- polar orthorhombic (Pca21) ZrO2, (111) film at -3% biaxial strain, uniform polarization reversal through the tetragonal structure: HSE06 on r2SCAN+rVV10 geometries (remark: the tetragonal structure is distorted) theoretical band gap (at the transition state) 5.69 eV
- IGZO (InGaZnO4) (P2/m), (Li_Zn + H_i) complex, Ga and Zn ordered in rows, charge 0, atom: O with 1 H at 1.00 Å, 1 Ga at 1.91 Å, 1 Zn at 2.03 Å and 1 Li at 2.08 Å, 1.0 Å from the defect: r2SCAN Bader charge of O (ground state) -1.35 e, change in the Bader charge of O (from the perfect crystal) -0.05 e
- gaseous NbF2Cl3⁻, doublet, anion of: trichlorodifluoroniobium: ωB97X-D3(BJ) zero-point energy 0.211 eV, lowest harmonic wavenumber 82 cm-1, highest harmonic wavenumber 651 cm-1
- Cu (Fm-3m), free-standing 1.86 nm thick (111) film, 9 atomic layers, with 9 H atoms/nm² adsorbed in an ordered layer on the top face: r2SCAN height of H above the film's highest atom 0.85 Å, shortest distance from adsorbed H to Cu 1.70 Å
- surface step Co(CH2CHCH2)* + H* → Co* + CH3CHCH2* on a CoSi(100) surface terminated by both Co and Si: r2SCAN+rVV10//rev-vdW-DF2 (remark: this method puts whole depositions too far uphill; the energy of spin polarization is rev-vdW-DF2's; the slab's lower magnetic state isn't used) reaction energy (each species adsorbed separately) 0.71 eV
- two-atom system of uncharged Ne and Y in free space, most stable electronic state found, E = 0 for the dissociated atoms: scalar-relativistic ωB97M-V (remark: not checked against measurements) interaction energy (1.8 Å apart) 2.698 eV, interaction energy (2 Å apart) 1.270 eV, interaction energy (2.2 Å apart) 0.673 eV, interaction energy (2.4 Å apart) 0.378 eV, interaction energy (2.6 Å apart) 0.234 eV, interaction energy (2.8 Å apart) 0.150 eV
- Si(100)-(2×1), with one H on each dimer atom, surface Si atom (bonded to H and 2 Si, and to O of the adsorbate; 0.1 Å above the adsorbate-free surface's top heavy atom) beside reacted acetic acid (inserted into a surface Si-Si bond), coverage 0.85 per nm²: r2SCAN on r2SCAN+rVV10 geometries (remark: other products may be lower) Bader charge of Si (ground state) 1.52 e, Bader charge of Si (with the core hole, counting its charge) 0.47 e
- CHC* → C2* + H* on Al/Co-terminated CoAl(110): harmonic transition-state theory on RPBE//rev-vdW-DF2 log10 of the forward rate constant in s⁻¹ (200 °C) 0.2, log10 of the forward rate constant in s⁻¹ (300 °C) 2.5, log10 of the forward rate constant in s⁻¹ (400 °C) 4.1
- gallium(III) nitride (GaN), Ga_N defect, charge +1, spin 3/2, about C3v symmetry, nucleus: Ga with 4 N at 1.96 to 1.97 Å, 3.27 Å from the atom with the most spin: r2SCAN on HSE06 geometries (remark: the isotropic part lacks core polarization; in a test radical the isotropic part was over 25% off the all-electron value) isotropic ⁶⁹Ga hyperfine coupling a -10.3 MHz, axial ⁶⁹Ga hyperfine coupling b (A∥ = a + 2b) 0.13 MHz
- CHNH2* → NH2* + CH* on Si-terminated Mo3Si(110): r2SCAN+rVV10//rev-vdW-DF2 (remark: the same calculation in rev-vdW-DF2 missed its lab check) activation barrier from the adsorbed reactant 1.03 eV
- gas-phase dissociation SnMe2(CF3) → SnMe(CF3) + CH3: PBE0-D3(BJ)//ωB97X-D3(BJ) (remark: not checked against measurements) bond dissociation energy at 0 K 1.64 eV
- CH3CH2CH3* → CH3CH2CH2* + H* step on the Si-terminated PtSi(011) slab (axes b < a < c): optB88-vdW//rev-vdW-DF2 (remark: the same calculation in rev-vdW-DF2 missed its lab check) activation barrier from the adsorbed reactant 1.33 eV, energy of the transition state relative to the gas-phase reactant 0.93 eV
- adsorbate-free W(110), C atom (in C2H6Al; bonded to 3 H and Al, and to W of the surface) of the adsorbed product of the step AlMe3 → AlMe2* + Me*, surface concentration Γ = 0.88 nm⁻²: r2SCAN+rVV10 (remark: the product may have lower forms) shortest bond length C-H 1.09 Å, longest bond length C-H 1.12 Å, bond length C-Al 2.12 Å, bond length C-W (to the surface) 2.37 Å, height above the adsorbate-free surface's top heavy atom 2.6 Å
- Rh (Fm-3m), free-standing 0.64 nm diameter [100] nanowire, 9 atoms per repeat: RPBE on rescaled r2SCAN geometries (remark: functionals differ widely on its moments) largest atomic magnetic moment 0.68 μB, lowest atomic magnetic moment (negative if opposed to the largest) 0.41 μB, net sum of the atomic magnetic moments (per 9-atom cell) 4.83 μB
- SrAuIn (Pnma), r2SCAN structure, axes b < a < c: r2SCAN + spin-orbit coupling ballistic conductance per area (across the (111) plane) 0.276 ×10¹⁵ S/m²
- S–H bond cleavage on electron attachment to gas-phase SH giving H⁻ and neutral S: ωB97M-V//ωB97X-D3(BJ) (remark: not checked against measurements) thermochemical threshold energy at 0 K 2.91 eV